With detailed balance with unit sticking on optB88-vdW//rev-vdW-DF2, we obtain for HI adspecies on the Si termination of Mo5Si3(110) (remark: the same calculation in rev-vdW-DF2 missed its lab check on binding energies; some starts fell apart, so it may be short-lived) a log₁₀ of the desorption rate coefficient in s⁻¹ at 200 °C of 10.6, a log₁₀ of the desorption rate coefficient in s⁻¹ at 300 °C of 11.4 and a log₁₀ of the desorption rate coefficient in s⁻¹ at 400 °C of 11.9.
With HSE06 at r²SCAN's lattice, we obtain for the N_Si–F_i pair in diamond cubic silicon (#227) (charge 0, C1 but nearly Cs symmetry, local vibrational mode: the highest of 3, mainly a stretch of Si-F) a harmonic vibrational frequency (64-site supercell, single k-point) of 845 1/cm.
With r2SCAN meta-GGA, we obtain for C migration by the interstitial mechanism in rock-salt ZrN (Fm-3m) (path: the lowest for long-range travel) (remark: not checked against measurements) a migration barrier E_m of 2.17 eV, an activation volume for migration (positive when the barrier increases with pressure) of 0.8 Å³, a dE_m/dε for in-plane biaxial strain, (001) plane (ε > 0 in tension) of -21 meV/% and a strain coefficient of the migration energy under uniaxial tension along [100] of -9 meV/%.
Calculations on a 3-atom Ni cluster on bare TiN(100) (lowest form found, unreacted with the surface) with r²SCAN+rVV10 (remark: this method missed its lab check) yield a per-atom dissociation energy of the supported cluster into isolated adatoms of 0.71 eV, an energy cost of splitting off one atom as an isolated adatom of 0.97 eV, a formation energy per metal atom (reference: bulk metal) of 1.48 eV and an average binding energy per atom of the supported cluster, free-atom reference (positive = bound) of 3.37 eV.